Computed values

Compound; Case; Theory; Remark; log10 rate constant (cm3 molecule-1 s-1, 100 °C, high-P limit); log10 rate constant (cm3 molecule-1 s-1, 200 °C, high-P limit); log10 rate constant (cm3 molecule-1 s-1, 300 °C, high-P limit); log10 rate constant (cm3 molecule-1 s-1, 400 °C, high-P limit)
the gas-phase reaction MoH2Cp2 + Si(OCH3)(OSiH3)3 → MoH(CH3O)Cp2 + SiH(OSiH3)3; "second reactant: a molecular model of a methoxy group; surface modeled: silica"; transition-state theory with Eckart tunneling on ωB97M-V//ωB97X-D3(BJ); not checked against measurements; -43.2; -37.8; -34.2; -31.7
protolytic elimination of CH4 from Ta(CH3)3Cl2 + PH3 to form Ta(CH3)2(PH2)Cl2 in the gas phase; -; transition-state theory with Eckart tunneling on ωB97M-V//ωB97X-D3(BJ); this method missed its lab check on rates; -28.9; -25.8; -23.7; -22.1
protolytic elimination of CH4 from Pt(CH3)2(CO)2 + HI to form Pt(CH3)I(CO)2 in the gas phase; -; transition-state theory with Eckart tunneling on r2SCAN-D4//ωB97X-D3(BJ); the same calculation in ωB97M-V missed its lab check on rates; -19.9; -18.6; -17.7; -17.0
the gas-phase ligand exchange Mo((CH3)3CN)2(N(CH3)2)2 + BH3 → MoH((CH3)3CN)2(N(CH3)2) + BH2N(CH3)2; -; transition-state theory with Eckart tunneling on PBE0-D3(BJ)//ωB97X-D3(BJ); "not checked against measurements; in ωB97M-V at 300 °C it's limited by collisions, so only an upper bound; overstated, as the saddle lies below the reactants"; -9.2; -9.2; -9.1; -9.1
protolytic ligand substitution of Ti(CH3)Cl3(g) with CH3CH(CH3)OH(g) that produces Ti(CH3CH(CH3)O)(CH3)Cl2(g) and releases HCl(g); -; transition-state theory with Eckart tunneling on CCSD(T)//ωB97X-D3(BJ); "the same calculation in ωB97M-V missed its lab check on rates; its basis overbinds saddles with such heavy atoms, so the barrier is probably too low"; -16.9; -16.7; -16.5; -16.3
gas-phase silyl group transfer between YCl3 and Si2Cl6 producing Y(SiCl3)Cl2 and SiCl4; -; transition-state theory with Eckart tunneling on PW6B95-D3(BJ)//ωB97X-D3(BJ); not checked against measurements; -21.8; -20.4; -19.5; -18.8
protolytic elimination of HCl from SiHClI2 + HI to form SiHI3 in the gas phase; -; transition-state theory with Eckart tunneling on ωB97M-V//ωB97X-D3(BJ); this method missed its lab check on rates; -37.5; -32.4; -29.0; -26.6
the gas-phase ligand exchange Co(CH2CHCH2)(CO)3 + AlH(CH3)2 → CoH(CO)3 + Al(CH2CHCH2)(CH3)2; -; transition-state theory with Eckart tunneling on PBE0-D3(BJ)//ωB97X-D3(BJ) (ωB97X-V for some structures); not checked against measurements; -21.5; -20.1; -19.1; -18.3
protolytic elimination of HCl from TaCl4I + HI to form TaCl3I2 in the gas phase; -; transition-state theory with Eckart tunneling on PW6B95-D3(BJ)//ωB97X-D3(BJ); the same calculation in ωB97M-V missed its lab check on rates; -17.1; -16.4; -15.9; -15.5
gas-phase ligand-exchange reaction SnH2(CH3)2 + SiH4 → SnH3(CH3) + SiH3CH3; -; transition-state theory with Eckart tunneling on PBE0-D3(BJ)//ωB97X-D3(BJ); not checked against measurements; -48.7; -41.2; -36.2; -32.7
protolytic elimination of HCl from MoClF3 + HF to form MoF4 in the gas phase; -; transition-state theory with Eckart tunneling on CCSD(T)//ωB97X-D3(BJ); "the same calculation in ωB97M-V missed its lab check on rates; its basis overbinds saddles with such heavy atoms, so the barrier is probably too low"; -18.7; -17.5; -16.7; -16.1
gas-phase abstraction process Al(CH3CH(CH3)O)(CH3)2 + H → Al(CH3CH(CH2)O)(CH3)2 + H2; -; transition-state theory with Eckart tunneling on ωB97M-V//ωB97X-D3(BJ); -; -16.9; -15.8; -15.0; -14.5
the gas-phase ligand exchange Cu(dmap)2 + SiH2Cl2 → CuH(dmap) + SiHCl2OCH(CH2N(CH3)2)(CH3); dmap: 1-dimethylamino-2-propoxide; transition-state theory with Eckart tunneling on ωB97M-V//ωB97X-D3(BJ); "not checked against measurements; overstated, as the saddle lies below the reactants"; -12.1; -13.1; -13.7; -14.1
gas-phase protolysis Ir(acac)(CO)2 + (CH3)2NNH2 → Ir(CH3N(CH3)NH)(CO)2 + Hacac; Hacac: acetylacetone (enol), acac: acetylacetonate; transition-state theory with Eckart tunneling on PW6B95-D3(BJ)//ωB97X-D3(BJ); the same calculation in ωB97M-V missed its lab check on rates; -25.0; -23.0; -21.8; -20.8
the gas-phase oxidative addition Ru(C2H5)Cp(CO) + HBr → RuH(C2H5)CpBr(CO); -; transition-state theory with Eckart tunneling on r2SCAN-D4//ωB97X-D3(BJ); "the same calculation in ωB97M-V missed its lab check on rates; may be far slower at low pressure"; -16.3; -15.6; -15.0; -14.6
gas-phase protolysis TiCp(OH)2Cl + H2O → TiCp(OH)3 + HCl; -; transition-state theory with Eckart tunneling on PBE0-D3(BJ)//ωB97X-D3(BJ); the same calculation in ωB97M-V missed its lab check on rates; -18.2; -17.5; -17.0; -16.6